Compound  Space group  System  Functional  Remark  Surface energy σ [J m-2]
Ca4Fe14O25  #155  (0001) surface  r2SCAN+U  may be polar  1.31
NdMg2SbO6  #148  (01-12) surface  r²SCAN  -  1.39
La8PdTa6MoO32  #1  (001) surface  r²SCAN  -  1.11
CsCl-type YZn  -  (100) surface  r²SCAN  -  1.40
LiRhSi2O6  #15  (110) surface  r²SCAN  -  1.47
ordered Cd0.5Zn0.5GeAs2  #82  (121) surface  r²SCAN  -  0.65
TbCo2P  #62  (120) surface, spin-unpolarized  r²SCAN  perhaps lowered by a distortion  1.45
MnRu15ZnGe15  #146  (01-12) surface  r²SCAN  -  1.90
ordered In0.5Al0.5Cl2  #14  (010) surface  r²SCAN  -  0.05
NaCuAl2Si  I4/mmm  (001) surface  r²SCAN  -  0.26
Sc2TiAl6  #141  (213) surface  r²SCAN  -  1.48
CsK2Ag2H4I4F5  P-42m  (001) surface  r²SCAN  -  0.27
MgZrAl2  #123  (211) surface  r²SCAN  -  1.60
BaNb3O6  #193  (0001) surface  r²SCAN  -  0.96
Y3O3ClF2  #164  (10-18) surface  r2SCAN+rVV10  -  0.69
ordered La2Te1.5S1.5  #26  (130) surface  r2SCAN+rVV10  -  0.72
In2SnTe  #122  (111) surface  r2SCAN+rVV10  -  0.56
LaAcCoAlO6  P4/nmm  (102) surface, no spin  r²SCAN  may be polar  2.14
GaSiTe  #186  (10-10) surface  r2SCAN+D4  -  0.69
PdPtIn2  #225  (211) surface  r2SCAN+rVV10  -  1.27
Zn2I3F  Cmc21  (021) surface  r²SCAN  -  0.06
ordered RuSn0.25Ge0.5Si0.25  #1  (011) surface  r²SCAN  -  1.75
ordered Cd0.25Zn0.75In0.5Al0.5AsS  #1  (100) surface  LDA  -  0.45
BSBr  Pca21  (210) surface  r2SCAN+rVV10  -  0.24
CaMgS2  #156  (11-22) surface  r2SCAN+rVV10  -  0.75
In2TiO5  Cmcm  (011) surface  r²SCAN  -  0.91
Cd2V2O7  I41md  (100) surface  r2SCAN+U  -  0.93
K2CuBi  #63  (310) surface  r²SCAN  -  0.25
BeCdSn2As4  I-42m  (103) surface  r2SCAN+rVV10  -  0.90
FeSi-type RuSi  -  (210) surface  r²SCAN  -  2.33
Li7ZnP  #156  (10-11) surface  r²SCAN  -  0.56
Ca2BiRu2O7  #36  (011) surface  r2SCAN+rVV10  -  1.33